[r²SCAN] rhombohedral Na2Li2SrP2 (No. 166), neutral Na_Li, 49-atom cell, μi = μi(pure element): defect formation energy = 0.78 eV
[r²SCAN+D3(BJ)-ATM+SOC] BaAu2InBi (I-4m2), (100) surface, 9.4 Å film: density of states within about 0.2 eV of the Fermi energy = 0.452 states/eV per atom
[AM05] tau-MnAl (No. 123), Bi_Mn, 1 out of 16 (remark: doubtful: it includes the strain energy of another functional's geometry): substitutional energy = 3.57 eV
[PBEsol] orthorhombic Ti2Co3Al (No. 65), Zr_Ti, 1 out of 8: substitutional energy = 0.65 eV
[r²SCAN+rVV10] Ti6V6Cr2Cu (Fmmm) (remark: doubtful): density of states within about 0.4 eV of the Fermi energy = 1.166 states/eV per atom, DOS spin polarization near EF = -20.30 %, maximum local spin moment = 2.622 μB
[optB88-vdW] ZrPt2Se5Te (Cm), sheet, 1 layer: effective mass of electrons = 0.50 mₑ
[PBEsol] scheelite-type ScVO4 (No. 88), Al_V, 1 out of 8: M_tot per cell = 2 μB, maximum local spin moment = 0.256 μB
[HSE06] tetragonal CaIrSn3 (No. 107): density of states within about 0.2 eV of the Fermi energy = 0.321 states/eV per atom
[PET-OMat-S (machine-learned potential)] monoclinic La3Pd5Si (No. 12), Co_Pd (12-fold site), 1 out of 20: substitutional energy = 1.47 eV
[LDA] rhombohedral HfTeHI (No. 160): effective mass of electrons = 0.51 mₑ
[r²SCAN] TaPd6Al (P4/mmm), neutral Ta-on-Al antisite, 32-atom cell, from the pure elements: defect formation energy = 1.79 eV
[HSEsol] tetragonal CuSO4(101) surface (No. 112), film thickness 3.9 Å: calculated Eg = 2.99 eV